DFT results

## wurtzite gallium nitride, Ptᵢ, charge +1, spin 1/2, about C1 symmetry, nucleus: N with 3 Ga at 1.90 to 2.10 Å and 1 Pt at 1.95 Å, 1.95 Å from the atom with the most spin
PBEsol on HSE06 geometries results
isotropic hyperfine parameter A_iso of ¹⁴N: 8.54 MHz
¹⁴N anisotropic hyperfine constant b (A∥ = a + 2b): 13.6 MHz
¹⁴N nuclear quadrupole coupling constant: -1.36 MHz
N↑ − N↓ in the atom's Voronoi cell: 0.279 electrons

## w-aluminum nitride, (Hᵢ + Li(Al)) complex, charge +1, spin 1, about Cs symmetry, nucleus: N with 3 Al at 1.90 to 1.94 Å and 1 Li at 2.03 Å, with the most spin, mean of 2 alike
DD-PBE0 on HSE06 geometries results
remark: the ground state is unsure
isotropic hyperfine parameter A_iso of ¹⁴N: 9.25 MHz
¹⁴N anisotropic hyperfine constant b (A∥ = a + 2b): 17.6 MHz
¹⁴N nuclear quadrupole coupling constant: 5.65 MHz
N↑ − N↓ in the atom's Voronoi cell: 0.750 electrons